Computed values

With PBE, we obtain for a 2D form of ZrSnS$_4$ an electron affinity χ of 6.27 eV. Calculations on a 2D form of GeWTe$_3$ (at the lattice parameters of GeCrTe$_3$) with PBEsol yield an electron affinity χ of 4.39 eV. With HSE06@PBE, we obtain for a 2D form of ZrSnN$_2$Cl$_2$ (biaxially strained in plane by +2%) an electron affinity χ of 5.26 eV. Calculations on a sheet of PbBi2Se4 (+3% uniaxial strain in its plane, at right angles to a shortest lattice vector, other dimensions held) with HSE06@PBE yield an electron affinity χ of 5.10 eV. Calculations on a 2D form of aurous bromide (AuBr) (biaxially strained in plane by +1%) with r²SCAN yield an electron affinity χ of 3.10 eV. Calculations on a sheet of ZrSnS2Se2 with LAK (remark: doubtful) yield an electron affinity χ of 6.17 eV. With HSE06@PBE, we obtain for a 2D form of ordered SiAs$_{0.5}$P$_{0.5}$ (remark: doubtful) an electron affinity χ of 3.55 eV. Calculations on a sheet of Sn3Se5S with HSE03 (remark: doubtful) yield an electron affinity χ of 5.27 eV. With r²SCAN, we obtain for a 2D form of PbSiCS (remark: doubtful) an electron affinity χ of 3.68 eV. Calculations on a sheet of Sn4Te3Se with HSEsol yield an electron affinity χ of 3.44 eV. Calculations on a 2D form of ordered WS$_{1.5}$Se$_{0.5}$ (uniaxial strain of +4% parallel to the shortest primitive vector, no Poisson relaxation) with LDA (remark: doubtful) yield an electron affinity χ of 4.04 eV. Calculations on a 2D form of GeSb$_2$Se$_2$Te$_2$ (biaxially strained in plane by +1.5%) with PBEsol (remark: doubtful) yield an electron affinity χ of 5.47 eV. With rSCAN, we obtain for a 2D form of Ge$_2$MoCrTe$_6$ an electron affinity χ of 4.83 eV. Calculations on a 2D form of moly disulfide (MoS$_2$) (at the lattice parameters of MoSe$_2$) with HSE03 yield an electron affinity χ of 4.78 eV. Calculations on a 2D form of GeSnS$_2$Se$_2$ (biaxially strained in plane by -2.4%) with PBE+D3(BJ) yield an electron affinity χ of 5.37 eV. With rVV10, we obtain for a 2D form of Bi$_2$Al$_2$As$_3$Cl$_3$ (remark: doubtful) an electron affinity χ of 4.53 eV.